DFT results

DyPtSb [I-4m2], -1% uniaxial strain along [001] by DFT-PBEsol → density of states within about 0.4 eV of the Fermi level 1.974 states/eV per atom, largest spin moment on one atom 4.719 μB, energy relative to the unstrained cell 15.83 meV/atom, uniaxial stress, positive in tension -0.894 GPa
Hg5S4Te [I-4] by DFT-r2SCAN → density 7.518 g/cm³, mean distance to the nearest neighbour 2.586 Å, lattice constant a 9.565 Å, lattice constant c 6.077 Å, mean distance from the Hg site to its 4 nearest neighbours 2.629 Å